Simulation summary

Within mTASK, MgN$_2$Ti [R-3m] is found to have a hole effective mass m$_h$* harmonically averaged over directions of 0.387 m0.

MgNb2C [R3m] was studied in DFT-PBEsol (remark: without LO-TO splitting), where its ω$_{max}$(Γ) equals 655 cm⁻¹.